Q: What does DD-PBE0 on HSE06 geometries give for substitutional Cr on the Ga site in indium gallium zinc oxide (P2/m) (Ga and Zn ordered in rows, charge 0, spin 3/2, about Cs symmetry, nucleus: Zn with 4 O at 1.98 to 2.01 Å, 3.35 Å from the atom with the most spin, mean of 2 alike)?
A: The zinc-67 nuclear quadrupole coupling constant (NQCC) is -5.91 MHz and the N↑ − N↓ in the atom's Voronoi cell is 0.003 electrons.

Q: What does r²SCAN on HSE06 geometries give for Ru on Zn's site in wurtzite ZnO (P63mc) (charge +3, spin 1/2, about Cs symmetry, nucleus: Zn with 3 O at 1.89 to 1.96 Å, 3.12 Å from the atom with the most spin)?
A: The zinc-67 nuclear quadrupole coupling constant (NQCC) is 53.4 MHz and the N↑ − N↓ in the atom's Voronoi cell is 0.010 electrons.